First-principles data

At the r2SCAN+rVV10 level, Nb4P2S21 (space group C2) shows an electron m* (∥ b) of 2.0 m_0, an effective electron mass in the a direction of 17 m_0 and an effective mass of electrons along the ab-plane normal of 34 m_0.
According to r2SCAN, Mg(HSeO3)2 (space group P21/c) has a H 1s PDOS per atom integrated over occupied states of 0.4, a mean energy of the filled hydrogen 1s states measured from the valence band edge of -6.54 eV, a Se 4p PDOS per atom integrated over occupied states of 2.1, a mean energy of the filled selenium 4p states measured from the valence band edge of -4.50 eV, an O 2p PDOS per atom integrated over occupied states of 5.0 and a mean energy of the filled oxygen 2p states measured from the valence band edge of -2.66 eV.
At the r2SCAN+rVV10 shifted to the HSE06 gap level, RbHBrCl (space group Cm) shows a direct absorption edge (α = 1 μm⁻¹) of 5.92 eV, a calculated absorption edge offset above E_g of 0.04 eV, a direct absorption edge (α = 10 μm⁻¹) of 6.76 eV, a direct contribution to the absorption coefficient at 589 nm of 0.00 per μm and a η_max of an ideal 0.5 μm thick solar cell (direct transitions only) of 0.0 %.
According to r2SCAN+U, LaCrRuO6 (space group P-1) has an average QTAIM charge of La of 2.30 e, an average QTAIM charge of Cr of 2.08 e, an average QTAIM charge of Ru of 2.13 e and an average QTAIM charge of O of -1.09 e.
According to r2SCAN, MgRuCuGa (space group Pmmm) has a CIELAB lightness L* of 70, an a* of 8, a CIELAB b* of 1 and a chroma in the CIE L*a*b* colour space of 8.
At the r2SCAN level, Pd9ZnSb2 (space group P4/mmm) shows a V_zz(Zn) of 0.94 ×10²¹ V/m², an electric field gradient asymmetry η at the zinc nucleus of 0.00, a Zn quadrupolar coupling constant C_Q (absolute value) of 2.78 MHz, a highest Zn NQR frequency of 0.835 MHz, a V_zz(Sb) of 0.62 ×10²¹ V/m² and an electric field gradient asymmetry η at the antimony nucleus of 0.00.
According to r2SCAN, SrTiO3 (space group Imma) has a distance between the nearest titanium and oxygen atoms of 1.96 Å and a distance between the nearest strontium and oxygen atoms of 2.64 Å.
According to r2SCAN, CuSc6Se5 (space group C2/m) has a C46 of 13.8 GPa.
At the r2SCAN+rVV10 level, K4Y3PuSe8 (space group R-3m) shows a V/N of 29 Å³/atom.
According to r2SCAN, Ga2Al (space group Cmmm) has an interband part of Im ε(ω) at a photon energy of 0.5 eV of 238, an interband part of Im ε(ω) at a photon energy of 0.75 eV of 127, an interband part of Im ε(ω) at a photon energy of 1 eV of 74, an interband part of Im ε(ω) at a photon energy of 1.25 eV of 41, an interband part of Im ε(ω) at a photon energy of 1.5 eV of 37 and an interband part of Im ε(ω) at a photon energy of 2 eV of 15.
At the r2SCAN+rVV10 level, BaAg2AsSe4 (space group I222) shows a CIELAB lightness L* of 62, an a* of 0.00, a CIELAB b* of 9 and a chroma in the CIE L*a*b* colour space of 9.
At the r2SCAN level, HfTa4W (space group C2/m) shows a V_zz(Hf) of -5.16 ×10²¹ V/m², an electric field gradient asymmetry η at the hafnium nucleus of 0.13, a Hf quadrupolar coupling constant C_Q (absolute value) of 421 MHz, a highest Hf NQR frequency of 90.0 MHz, a V_zz(W) of 4.48 ×10²¹ V/m² and an electric field gradient asymmetry η at the tungsten nucleus of 0.61.
At the r2SCAN+U level, Ba3FeTa2O9 (space group C2/m) shows an average spin moment m_s per Fe site including the moments it induces of 4 μ_B.
At the r2SCAN with spin–orbit coupling level, Sc2FePtC (space group P4/mmm) shows a magnetocrystalline anisotropy constant of -6.41 MJ/m³ and a MCA energy of -3.0 meV per magnetic atom.
According to r2SCAN, LaPdCuSn2 (space group P21/m) has a Fermi-level density of states g(E_F) in the presence of SOC of 0.43 per eV per atom.
According to r2SCAN+rVV10, LiAuBr4 (space group P21/c) has a CBM effective mass of 0.93 m_0.
According to r2SCAN, CaCoPt2Si2 (space group Cmmm) has a Co 3d PDOS per atom integrated over occupied states of 8.1, an occupied Co 3d band centre relative to E_F of -1.95 eV, a Pt 5d PDOS per atom integrated over occupied states of 9.0, an occupied Pt 5d band centre relative to E_F of -4.39 eV, a Si 3p PDOS per atom integrated over occupied states of 3.0 and an occupied Si 3p band centre relative to E_F of -4.73 eV.
According to r2SCAN, MgRu6Ga5 (space group Immm) has a formation energy per atom of -0.3 eV per atom.
According to r2SCAN, AlGe (space group P-1) has an optical reflectivity R at 450 nm of 56 %, an optical reflectivity R at 550 nm of 55 %, an optical reflectivity R at 633 nm of 55 % and an optical reflectivity R at 650 nm of 54 %.
According to r2SCAN+rVV10 shifted to the HSE06 gap, Rb2SrBr4 (space group Pbam) has a RI (long-wavelength limit) of 1.65, a high-frequency relative permittivity of 2.73, a real part of the complex refractive index at 589 nm of 1.68, a static electronic birefringence of 0.006, a double refraction for 589 nm light of 0.007 and an Abbe number (ν_d) of 38.
According to r2SCAN+rVV10, BaH2I (space group Fmmm) has a V_zz(Ba) of 7.34 ×10²¹ V/m², an electric field gradient asymmetry η at the barium nucleus of 0.01, a Ba quadrupolar coupling constant C_Q (absolute value) of 41.9 MHz, a highest Ba NQR frequency of 20.9 MHz, a V_zz(I) of -5.12 ×10²¹ V/m² and an electric field gradient asymmetry η at the iodine nucleus of 0.20.
At the r2SCAN level, BaAg6Ga2 (space group P4/mmm) shows a formation energy per atom of -0.2 eV per atom.
According to r2SCAN+rVV10, C10H14Cl6Ga2S2 (space group C2/c) has a formation energy relative to the convex hull of 39 meV/atom, an energy of cohesion of 4.24 eV per atom and a volumetric mass density of 1.92 g/cm^3.
At the r2SCAN level, V5RhIr4 (space group P4/mmm) shows an optical reflectivity R at 450 nm of 64 %, an optical reflectivity R at 550 nm of 62 %, an optical reflectivity R at 633 nm of 60 % and an optical reflectivity R at 650 nm of 60 %.